First-principles data

When MgGa2 (I41/amd) is calculated with r²SCAN, the spectral width of the hyperbolic region is 0.00 eV, the metric chroma (C*) is 0.00, the CIELAB lightness is 95, the colour coordinate a* is 0.00, the color coordinate b* is 0.00 and the smallest principal plasma frequency ħω_p is 7.38 eV.
We ran r²SCAN+rVV10 on RuAsP (P21/c) and found that its theoretical band gap is 0.61 eV. Experiment gives RuAsP (phase not stated) an optical gap of 0.8 eV (298 K, approximate, sintered powder, diffuse reflectance).
When NbP3O10 (P21) is calculated with r²SCAN, the heat of formation is -2.39 eV atom⁻¹.
When MgGa2GeO6 (R3) is calculated with HSE06, the theoretical band gap is 4.82 eV.
When sulvanite Cu3NbSe4 is calculated with HSE06, the cell volume per atom is 23.6 Å³ per atom.
We ran r²SCAN, for the best-conducting or the mean polarisation on Mg2Rh (Pnma) and found that its ħω_p of the lowest plasmon (most conductive polarisation or polarisation average) is 14.25 eV.
We ran at 0 K, the Pockels tensor on CsCaAs (P4/nmm) and found that its maximum r_ij^S is 0.00 pm/V, its clamped n³r/ε in the optimal direction (ε parallel to the applied field) is 0.00 pm/V and its maximum clamped electro-optic figure of merit n³r is 0.00 pm/V.
We ran r²SCAN+rVV10 on KSr2Cl5 (I4/mcm) and found that its heat of formation is -2.74 eV atom⁻¹.